{"formula": "Al₂(CN₂)₃", "sg": "R-3c", "xc": "r²SCAN", "cell volume per atom [Å³ per atom]": 10.6}
{"formula": "BiScIrO₆", "sg": "R3", "xc": "HSE", "theoretical direct band gap [eV]": 1.44, "D_calc [g/cc]": 7.36, "signed distance to the hull of all other phases (positive above) [meV per atom]": 169}
{"formula": "ScWRe₂C₃", "sg": "P3m1", "xc": "r²SCAN", "formation energy from the elements [eV per atom]": -0.23}
{"formula": "BaBi₂O₅", "sg": "Cmcm", "xc": "r²SCAN", "K_0 [GPa]": 99}